Calculated properties

TlBaLaSc$_{2}$Se$_{2}$S$_{4}$ (Cc, No. 9) by hybrid DFT (HSE06) → calculated smallest direct gap 2.28 eV